{"formula": "Li9P2N", "sg": "R-3m", "case": "-1.5% biaxial strain in the (10-10) plane", "xc": "PBEsol", "hole mass (harmonic mean over directions) [m_e]": 0.933, "energy relative to the unstrained cell [meV/atom]": 2.199, "mean in-plane stress, positive in tension [GPa]": -1.484}
{"formula": "hexagonal CsInO2", "sg": "P63/mmc, #194", "xc": "GW (G0W0@PBE)", "theoretical band gap [eV]": 3.3}
{"formula": "L10 NiFe", "case": "+1% (001) biaxial strain, out-of-plane dimension fixed", "xc": "CHGNet 0.3.0 (machine-learned potential)", "lowest optical phonon at the zone centre (negative if imaginary) [cm⁻¹]": 133.2}
{"formula": "tetragonal WSeO6", "sg": "P4mm, #99", "xc": "MACE-MPA-0 (machine-learned potential)", "lowest optical phonon at the zone centre (negative if imaginary) [cm⁻¹]": -134.7}
{"formula": "cinnabar HgTe", "xc": "PBE", "remark": "doubtful", "lattice constant a [Å]": 4.737}
{"formula": "AgYO2", "sg": "P63/mmc", "case": "-0.5% biaxial strain in the (11-20) plane", "xc": "PBEsol", "energy relative to the unstrained cell [meV/atom]": 0.703, "mean in-plane stress, positive in tension [GPa]": -1.241}
{"formula": "tetragonal SrLaGaO4", "sg": "I4mm, #107", "case": "under uniaxial strain of -1% in the [110] direction", "xc": "PBEsol", "lattice constant a [Å]": 3.825, "lattice constant c [Å]": 12.54, "density [g/cm³]": 6.522, "mean distance to the nearest neighbour [Å]": 2.105, "shortest distance from Sr to its first shell of neighbours [Å]": 2.408, "longest distance from Sr to its first shell of neighbours [Å]": 2.741, "measured": "unstrained SrLaGaO4 (K2NiF4 type, I4/mmm): density = 6.388 g/cm³"}
{"formula": "WFe2Al", "sg": "Fm-3m", "xc": "SevenNet-0 (machine-learned potential)", "remark": "not the ground state; without LO-TO splitting", "highest zone-center phonon frequency [cm-1]": 321}